Simulation summary

formula	symmetry	case	functional	remark	surface energy [J/m²]
rock-salt CaSe	Fm-3m	(001) surface, 11.8 Å film	LDA	doubtful: it includes the strain energy of another functional's geometry	0.55
trigonal PtCuSn₂(10-10) surface	P-3m1, trigonal	14.2 Å film	PET-OMAD-S (machine-learned potential)	-	0.94
tetragonal Li₄SrN₂(110) surface	I4₁/amd, tetragonal	6.7 Å film	MACE-MPA-0+D3(BJ) (machine-learned potential)	-	1.74
RuCuAl4	R-3m	(11-20) surface, 8.1 Å film	PBE	doubtful: it includes the strain energy of another functional's geometry	1.47
beta-GaN(110) surface	-	7.9 Å film	SevenNet-l3i5 (machine-learned potential)	-	1.67
orthorhombic ZrSiC₂(010) surface	Pmc2₁, orthorhombic	6.2 Å film	PBEsol	doubtful: it includes the strain energy of another functional's geometry	2.07
Ruddlesden–Popper LiLaTiO₄(100) surface	-	3.8 Å film	r2SCAN	-	0.83
monoclinic Li₂CoTiO₄(010) surface	C2/m, monoclinic	7.4 Å film	rigid-ion Morse (force field)	-	1.69
anatase HfO₂(100) surface	-	4.0 Å film	PBEsol	-	1.03
AlN(11-20) surface	-	9.3 Å film	MEAM (force field)	-	1.78
monoclinic ordered Si₁.₅Ge₀.₅C(100) surface	C2, monoclinic	5.1 Å film	PW91	doubtful: it includes the strain energy of another functional's geometry	1.05
zinc-blende AlP(110) surface	-	9.6 Å film	PBE+D3	doubtful: it includes the strain energy of another functional's geometry	1.17